At the r²SCAN on r²SCAN+rVV10 geometries level, a surface Si atom (bonded to H and 2 Si, and to C of the adsorbate; 1.4 Å below the adsorbate-free surface's top heavy atom) beside reacted MeCHO (inserted into a surface Si-Si bond) on dimerized Si(100) (2×1) fully covered by OH/H pairs, one per dimer, with the OH groups in line along one side of the row (adsorption density 0.85 nm⁻²) (remark: other products may be lower) shows a Bader charge on Si in the ground state of 1.27 e and a Bader charge of Si with the core hole (hole charge included) of -0.03 e.
According to r²SCAN on r²SCAN+rVV10 geometries, a Si atom (in a molecule with no bond to the surface; bonded to N and 3 C) of intact adsorbed SiMe3(NMe2) on OH-terminated amorphous SiO2 (4.1 OH nm⁻²) (adsorption density 0.69 nm⁻²) (remark: one small patch, and a learned potential made the glass; the surface is metastable, as it has a lower form) has a Bader charge on Si in the ground state of 2.84 e, a Bader charge of Si with the core hole (hole charge included) of 2.08 e and a gain in QTAIM electron population of the adsorbate due to the core hole (exaggerates the charge transfer) of 0.06.
At the r²SCAN on r²SCAN+rVV10 geometries level, a surface Si atom (bonded to 4 Ni and Si, and to Cl of the adsorbate; 0.1 Å above the adsorbate-free surface's top heavy atom) beside reacted WOCl4 (split into Cl3OW (on Ni and Si) and Cl (on Si)) on bare NiSi (010) substrate (Pnma axes, b < a, c) (adsorption density 0.89 nm⁻²) (remark: the thin slab distorts; the surface is metastable, as it has a lower form; other products may be lower) shows a Bader charge on Si in the ground state of 0.92 e and a Bader charge of Si with the core hole (hole charge included) of 0.16 e.